| crystal | symmetry | theory | density [g/cm3] | decomposition energy (negative if stable) [meV per atom] | cohesive energy per atom [eV atom⁻¹] |
|---|---|---|---|---|---|
| LiBiS2 | I41/amd | DFT-r2SCAN | 5.38 | 12 | 3.28 |
| BeF6Ge2 | C2 | r2SCAN+rVV10 | 3.51 | 86 | 4.50 |